Q: What does DD-RSH-CAM give for N vacancy in gamma-Si3N4 in Fd-3m?
A: The Ec − ε(-/0) is 0.47 eV.

Q: What does r²SCAN with HSE06 band edges give for a Mg dopant on a Cu site (Mg_{Cu}) in lapieite (CuNiS3Sb) (in the growth that favours it most)?
A: The formation energy (charge +1, Fermi level at VBM) is 0.02 eV and the formation energy (charge 0, Fermi level at VBM) is 1.43 eV.

Task: estimate the r²SCAN+rVV10 result for a random mixed crystal of CuInxAl1−xTe2 (x = 0.5) in No. 122.
Answer: atomic volume 28.4 Å^3/atom

Task: estimate the DFT (r2SCAN) result for a (010)-oriented CdN2Si surface in No. 33 (N-terminated, with CdSi beneath, from the bulk band edges).
Answer: electron affinity 3.78 eV

Q: What does DFT (r2SCAN) give for a (001)-oriented BiCoLa4Sn surface in No. 63 (terminated by 2 La, with La2CoSnBi beneath)?
A: The work function is 2.46 eV.

Q: What does r²SCAN on a learned potential's paths give for Ge interstitial migration in diamond-cubic Ge (path: the easiest)?
A: The activation energy for migration is 0.19 eV.

Task: estimate the hybrid DFT (HSE06) result for a (101) slab of cupromolybdite (Cu3Mo2O9) (terminated by 2 O (out of 3 O), with Cu, 2 O (out of 3 O), Mo (out of MoO), O (out of MoO), O (out of 3 O), Mo, O (out of 3 O) and O beneath, from the bulk band edges).
Answer: electron affinity 4.93 eV

Task: estimate the DFT (r2SCAN) result for a (100)-oriented Gd2O4Sr surface in No. 62 (terminated by half a plane of Sr, with O, O and Gd beneath).
Answer: energy separation of unfilled surface states below the conduction-band bottom 1.07 eV and direction-averaged surface stress (tensile positive) -0.4 N/m

Q: What does DFT (r2SCAN) give for a (20-1)-oriented Ba2InIrO6 surface in No. 12 (In-terminated, with Ba beneath, from the bulk band edges)?
A: The ionization potential (IP) is 3.87 eV.

Q: What does hybrid DFT (HSE06) give for the (110) surface of MgZn3Te4 in I-42m (ending in Zn2Te over Te, from the bulk band edges)?
A: The ionization potential (IP) is 5.90 eV.

Q: What does hybrid DFT (HSE06) give for a (110)-oriented GaNOZn surface in No. 29 (ZnO-terminated, with ZnO beneath, from the bulk band edges)?
A: The ionization potential (IP) is 6.48 eV.

Q: What does DFT (r2SCAN) give for a (001)-oriented Al4CuGaSe8 surface in No. 111 (terminated by half a plane of Cu, with 2 Se beneath)?
A: The shift of the outer Cu atoms toward the vacuum, relative to the slab midplane is -1.22 Å.

Q: What does r²SCAN+rVV10 with HSE06 band edges give for antisite Cd on the Zn sublattice (Cd_{Zn}) in CdTe2Zn in No. 122 (in the growth that favours it most)?
A: The formation energy (charge 0, Fermi level at VBM) is 0.07 eV.

Task: estimate the DFT (r2SCAN) result for PbFCl-type ClOSm (remark: 4f levels left out).
Answer: energy above the convex hull 0.0 meV atom⁻¹ and density 6.26 g cm⁻³

Q: What does DFT (r2SCAN) give for a (01-12)-oriented Ca4O6Ru surface in No. 167 (terminated by half a plane of Ca, with O beneath) (remark: The ionisation energy lies outside the usual range, so it may be wrong)?
A: The Ru magnetic moment (topmost sites, within atomic spheres) is 1.07 Bohr magnetons.

Task: estimate the DFT (r2SCAN) result for a (110)-oriented GaGd3O6 surface in No. 36 (O-terminated, with Gd, O and Ga beneath).
Answer: energy separation of unfilled surface states below the conduction-band bottom 0.36 eV and direction-averaged surface stress (tensile positive) 0.1 N/m

Task: estimate the r²SCAN with HSE06 band edges result for a missing Cd atom (v_{Cd}) in Cd3O4Zn in No. 31 (site 2a at 0 0.16 0) (remark: further charges may be stable).
Answer: ε(-/2+) − Ev 0.62 eV, Ec − ε(-/2+) 0.68 eV, ε(2-/-) − Ev 0.91 eV and Ec − ε(2-/-) 0.39 eV

Q: What does r²SCAN with HSE06 band edges give for Be on B's site in CaGe(BO3)2 in R-3 (remark: further charges may be stable)?
A: The ε(-/0) − Ev is 2.03 eV and the Ec − ε(-/0) is 4.67 eV.

Q: What does r²SCAN+rVV10 give for NbS2 in No. 160?
A: The area-normalized exfoliation energy is 22.3 meV Å⁻², the E_exf is 72 meV atom⁻¹, the ionisation energy of the monolayer is 6.33 eV and the monolayer electron affinity is 6.05 eV.

Task: estimate the r²SCAN+rVV10 with HSE06 band edges result for a Sn dopant on a Sb site (Sn_{Sb}) in příbramite (CuSbSe2) in No. 62.
Answer: number of unpaired electrons (q = 0) 1 and number of unpaired electrons (q = -1) 0.00

Q: What does DFT (r2SCAN) give for a (10-11)-oriented ErMg2 surface in No. 194 (terminated by half a plane of Mg, with 2 Mg beneath)?
A: The direction-averaged surface stress (tensile positive) is 0.6 N/m.

Task: estimate the DFT (r2SCAN) result for the (10-11) surface of C40 CrSi2 in P6222 (ending in half a plane of Si over Si).
Answer: shift of the outer Si atoms toward the vacuum, relative to the slab midplane -0.06 Å

Q: What does r²SCAN+rVV10 with HSE06 band edges give for a Gd dopant on a Mo site (Gd_{Mo}) in 2H-MoS2 (remark: further charges may be stable; 4f levels left out)?
A: The ε(-/0) − Ev is 0.16 eV and the Ec − ε(-/0) is 1.32 eV.

Task: estimate the DFT (r2SCAN) result for a neutral missing B atom (v_{B}) in Ag2B2S3Se in No. 5 (B-rich).
Answer: defect formation energy (no ionic relaxation) 3.14 eV

Task: estimate the r²SCAN+rVV10 result for a (010)-oriented AsAu2BaSb surface in No. 11 (AsAu2BaSb-terminated, with AsAu2BaSb beneath).
Answer: shift of the outer Ba atoms toward the vacuum, relative to the slab midplane -0.07 Å, shift of the outer Au atoms toward the vacuum, relative to the slab midplane -0.13 Å, shift of the outer Sb atoms toward the vacuum, relative to the slab midplane 0.20 Å and shift of the outer As atoms toward the vacuum, relative to the slab midplane 0.09 Å

Task: estimate the DFT (r2SCAN) result for Cu and Ti on each other's sites in Ti4Cu2O in Fd-3m (charge: 0).
Answer: site-exchange energy for two neighboring atoms 1.22 eV

Q: What does r²SCAN+U+rVV10 give for Br7Mo3Se in No. 156?
A: The area-normalized exfoliation energy is 14.0 meV Å⁻², the E_exf is 64 meV atom⁻¹, the electrostatic potential step across the monolayer is 0.21 eV, the net magnetisation M of the isolated layer is 9 μB per formula unit and the monolayer thickness between outermost atomic centers is 3.05 Å.

Task: estimate the DFT (r2SCAN) result for a (112)-oriented As4Eu3Pd4 surface in No. 47 (As-terminated, with As and EuPd beneath).
Answer: Eu magnetic moment (topmost sites, within atomic spheres) 6.82 Bohr magnetons

Q: What does hybrid DFT (HSE06) give for a Ta dopant on a Mo site (Ta_{Mo}) in P-phase Cu2MoS4?
A: The ε(-/0) − Ev is 0.45 eV and the Ec − ε(-/0) is 1.38 eV.

Q: What does RPA+ on r²SCAN's orbitals give for Al interstitial migration in zinc blende GaP (q=+1)?
A: The E_mig for diffusion in three dimensions is 1.33 eV.

Task: estimate the DFT (r2SCAN) result for a (110)-oriented beta-RuTa surface (RuTa-terminated, with RuTa beneath).
Answer: work function 4.47 eV

Task: estimate the DD-RSH-CAM result for a missing Ca atom (v_{Ca}) in CaMg3N4Si in No. 88 (remark: further charges may be stable).
Answer: ε(2-/-) − Ev 1.41 eV and Ec − ε(2-/-) 2.94 eV